{"formula": "monoclinic FeCo4Pd5PtCu", "sg": "Pm, No. 6", "xc": "r²SCAN+rVV10", "remark": "doubtful: it includes the strain energy of another functional's geometry", "energy of mixing ΔE_mix (reference states: FeCo4Pt6Cu and FeCo4Pd6Cu, both in space group Pmm2) [meV/atom]": -7.099}